[LAK] B2NP [P-4m2], +2.4% biaxial strain in the (001) plane: calculated band gap Eg = 1.2 eV
[DFT (PBEsol)] ScTaTi2P2 [I4mm]: V/N = 15 A^3/atom
[DFT (r2SCAN)] TaFePtPd [I-4m2]: total magnetic moment per atom = 0.5 μB per atom
[hybrid DFT (HSE06)] SnGe5C2 [Cmm2], at 2 GPa: calculated band gap Eg = 0.0 eV
[DFT (PBEsol)] Ga2O3 [Pbcn], +2% biaxial strain in the (100) plane, other dimensions held: calculated direct band gap = 2.136 eV [experimental value: unstrained Ga2O3 (β, C2/m): smallest direct gap = 4.9 eV (ARPES)]
[MACE-MPA-0 (machine-learned potential)] MgZrGa2 [P4/mmm]: c44 = 63.14 GPa, polycrystalline Poisson's ratio ν (Hill average) = 0.231, longitudinal sound velocity vl (polycrystalline) = 5.259 km s⁻¹, shear sound speed (polycrystalline) = 3.110 km s⁻¹, Debye temperature from elastic constants = 389.3 K
[optB88-vdW] lanthanum osmium aluminum boride (LaOs2Al2B) [P4/mmm]: V/N = 17 A^3/atom
[hybrid DFT (HSE06)] gallium aluminum phosphide (Ga2Al3P5) [I-4m2]: calculated band gap Eg = 2.2 eV
[r²SCAN+D3(BJ)-ATM] gallium yttrium nitride (Ga2Y3N5) [R3m] (remark: doubtful: it includes the strain energy of another functional's geometry): formation energy per atom = -1.1 eV/atom
[WC] TiMoRu3Ir3 [P4mm]: electronic DOS in a window of about ±0.2 eV centered on the Fermi energy = 0.824 states/eV per atom
[DFT (r2SCAN)] barium copper oxide (BaCu2O2) [I41/amd]: formation energy per atom = -1.5 eV/atom
[DFT (PBEsol)] Ca2PtRh3 intermetallic [R-3m]: bulk modulus B0 = 146 GPa
[DFT (r2SCAN)] Rb2K3AgO2Te [Pmm2], +3% (100) biaxial strain, out-of-plane dimension fixed: calculated band gap Eg = 1.6 eV
[HSE06+D3(BJ)] Tl3GaO4Cl4 [Fmm2]: formation energy per atom = -1.0 eV/atom
[DFT-LDA] RbKNaSb [F-43m]: polycrystalline Poisson's ratio ν (Hill average) = 0.280, longitudinal sound velocity vl (polycrystalline) = 3.102 km s⁻¹, shear sound speed (polycrystalline) = 1.715 km s⁻¹, Debye temperature from elastic constants = 180.1 K
[MS-B86bl] Fe3Pb intermetallic [P63/mmc]: electronic DOS in a window of about ±0.2 eV centered on the Fermi energy = 0.619 states/eV per atom, spin polarization near EF = -29.67 %, maximum local spin moment = 2.602 μB